Simulation summary

RuFeCa3O8 [R3m] by LDA => average DOS within approximately ±0.4 eV of the Fermi level 0.486 states/eV per atom, spin polarization near the Fermi level 27.98 %, highest spin moment of any atom 2.813 μB
CrTa11 [Cmmm], +1.6% isotropic strain within the (001) plane by PBEsol => average DOS within approximately ±0.4 eV of the Fermi level 1.259 states/eV per atom, E_strained − E_unstrained 6.867 meV per atom, average in-plane stress (tensile positive) 3.812 GPa
V6Fe7 [R-3m] by PBEsol (remark: doubtful) => average DOS within approximately ±0.4 eV of the Fermi level 1.348 states/eV per atom, spin polarization near the Fermi level -3.23 %, highest spin moment of any atom 0.882 μB
Ga3N2Sb [R3] by optB88-vdW => average DOS within approximately ±0.4 eV of the Fermi level 0.087 states/eV per atom